Calculations on ScAlGe in Cmcm with r2SCAN yield an energy of formation of -0.65 eV/atom.

With PET-OMat-S (machine-learned potential), we obtain for VFe2S4 (vanadium iron sulfide) in Cm, #8 an energy of formation of -0.63 eV/atom.

With PET-OMat-S (machine-learned potential), we obtain for Li3TiCo8Si4 in Pm-3m an energy of formation of -0.51 eV/atom.

Calculations on intermetallic Mg2Ga2Al3 in C2/m, #12 with r²SCAN+D3(BJ) (remark: doubtful: it includes the strain energy of another functional's geometry) yield an energy of formation of -0.06 eV/atom.

Calculations on Ba2AuO2Br in R-3m, #166 with r²SCAN+D4 yield an energy of formation of -2.26 eV/atom.

Calculations on TiTaNb2N4 in P4mm with r²SCAN+D3(BJ)-ATM yield an energy of formation of -1.37 eV/atom.

Calculations on Cs2CeI3Br3 in P1, #1 with PBEsol yield an energy of formation of -1.74 eV/atom.

Calculations on a two-dimensional crystal of BiSbTe3 in R3m, #160 (layer number N = 1) with PET-OMat-S+D3(BJ) (machine-learned potential) yield an energy of formation of -0.09 eV/atom.